monoclinic AgPd (P21/m) by r²SCAN -> K0 138 GPa
orthorhombic MoCaN2 (Pmmn) by r²SCAN -> K0 156 GPa